At the LAK level, a Sb$_\text{Al}$ (q = 0) center (site 4 of 6) in triclinic ordered AlAs$_{0.5}$Sb$_{0.5}$ in No. 1 (24-atom supercell, referenced to the pure elements) (remark: doubtful: it includes the strain energy of another functional's geometry) shows a formation energy of 2.63 eV.
At the DFT (PBE) level, a V$_\text{P}$ (q = 0) center (site 1 of 6) in trigonal Ga$_5$InP$_6$ in No. 156 (36-atom supercell, referenced to the pure elements) shows a formation energy of 3.31 eV.
According to SevenNet-l3i5 (machine-learned potential), an O$_\text{i}$ (q = 0) center in rhombohedral ordered Mg$_{0.75}$Zn$_{0.25}$O in No. 166 (32-atom supercell, referenced to the pure elements) has a formation energy of 2.48 eV.
At the PET-OMat-S (machine-learned potential) level, a V$_\text{Al}$ (q = 0) center in hexagonal Al$_3$Th in No. 194 (supercell of 24 atoms, under thorium-rich conditions) shows a formation energy of 0.90 eV.
At the DFT (PBEsol) level, a neutral Sc vacancy in ScInAl2N4 in I-4 (32-atom cell, from the pure elements) shows a formation energy of 9.13 eV.
At the DFT (PBE) level, a neutral Y vacancy in C15 YIr2 in Fd-3m (24-atom cell, Y-rich) (remark: doubtful: it includes the strain energy of another functional's geometry) shows a formation energy of 4.03 eV.
According to MACE-MPA-0 (machine-learned potential), a S$_\text{i}$ (q = 0) center in hexagonal Hf$_2$S (dihafnium sulfide) in No. 194 (supercell of 24 atoms, under sulfur-rich conditions) has a formation energy of -1.39 eV.
At the DFT (r2SCAN) level, a V$_\text{O}$ (q = 0) center (site 2 of 6) in orthorhombic TaZrHf$_2$O$_8$ in No. 38 (24-atom supercell, referenced to the pure elements) (remark: doubtful: it includes the strain energy of another functional's geometry) shows a formation energy of 4.60 eV.